DFT results

- AgBeAuO$_4$ [Cmme, orthorhombic]: DD-r²SCANH with spin-orbit coupling calculated bandgap energy 1.4 eV
- HfZrN$_2$ [R$\bar{3}$m, rhombohedral]: r2SCAN meta-GGA G 161 GPa, modulus of elasticity 404 GPa
- Cu$_4$Al [I4/m, tetragonal], element: Al: r2SCAN meta-GGA surface energy γ of the lowest-energy face in its most stable termination 1.49 J m⁻², electron work function for the energetically most favorable surface orientation and termination 4.73 eV
- LiB$_4$ [P2/m, monoclinic]: r2SCAN meta-GGA ρ$_{calc}$ 1.83 g/cm³, energy relative to the most stable decomposition products 46 meV atom⁻¹, cohesive energy of the solid 5.45 eV atom⁻¹, electronic density of states at the Fermi level N(E$_F$) 0.02 per eV per atom
- SrCaBe$_4$Al$_4$N$_8$ [P4/m, tetragonal]: r2SCAN meta-GGA V/N 10 Å^3/atom
- TiVMo [P3m1, trigonal]: r2SCAN meta-GGA V/N 15 Å^3/atom
- KHf4Ta2Sb3S18 [C2/m]: r2SCAN meta-GGA ΔE$_f$ -1.2 eV atom⁻¹
- Mg$_3$ZnO$_4$ [C2/m, monoclinic]: HSE06 hybrid DFT calculated bandgap energy 4.3 eV